First-principles data

| formula | system | theory | remark | ground-state QTAIM charge of Pd [e] | net Bader charge of the core-ionized palladium atom, core-hole charge included [e] | peak-to-peak variation of the initial-state palladium 3d5/2 shift among like atoms [eV] |
|---|---|---|---|---|---|---|
| bare Pd(111) surface | surface Pd atom (bonded to 9 Pd, and to Cl of the adsorbate; 0.1 Å above the adsorbate-free surface's top heavy atom; one of 7 alike) beside the adsorbed product of the step MoCl5 → MoCl4* + Cl*, at a coverage of 0.95/nm² | r2SCAN on r2SCAN+rVV10 geometries | may be in another magnetic state; the product may have lower forms | 0.08 | 0.25 | 0.16 |